PBE0@PBE run on ordered Ga0.5Al0.5P0.5Sb0.5(11-20) slab in R3m, 8.2 Å film finished: E_vac − E_CBM = 3.58 eV
hybrid DFT (HSE06) run on TiSnS4(110) slab in Imma, 10.0 Å film finished: E_vac − E_CBM = 5.07 eV